VSbO5 (P4/nmm) by r2SCAN+D3(BJ) -> E_f -1.8 eV/atom